Calculated properties

formula & system & theory & distance between Au and its nearest neighbor O in the +2 charge state [Å] & off-centre displacement of the Au atom at charge +2 [Å] & distance between Au and its nearest neighbor O in the -1 charge state [Å] & off-centre displacement of the Au atom at charge -1 [Å] & distance between Au and its nearest neighbor Be in the -3 charge state [Å] & off-centre displacement of the Au atom at charge -3 [Å] \\
\hline
wurtzite BeO & Au-for-Be substitution & r2SCAN meta-GGA & 1.98 & 0.27 & 2.07 & 0.11 & 2.20 & 0.16 \\